Computed values

cubic calcium fluoride, silver replacing calcium (Ag(Ca)) by DD-RSH-CAM (remark: this charge state isn't settled) -> nearest-neighbour Ag–F distance, charge state 0 2.16 Å, distance of the Ag atom from the lattice site, charge 0 0.00 Å, nearest-neighbour Ag–F distance, charge state -1 2.53 Å, distance of the Ag atom from the lattice site, charge -1 0.00 Å, nearest-neighbour Ag–F distance, charge state -3 2.81 Å, distance of the Ag atom from the lattice site, charge -3 0.90 Å